With hybrid DFT (HSE06), we obtain for the Si–vacancy complex (Si_Hf–V_Hf) in m-HfO2 (charge -3, spin 1/2, about C1 symmetry, nucleus: Hf with 7 O at 2.03 to 2.23 Å, 2.11 Å from the atom with the most spin) a Voronoi atomic spin population ρ of -0.014 electrons, an integrated s spin density inside the atomic PAW sphere of -0.001 electrons, a l = 1 component of the spin population in the atom's PAW sphere of -0.001 electrons and a d-projected spin magnetization within the atom's PAW sphere of -0.014 electrons.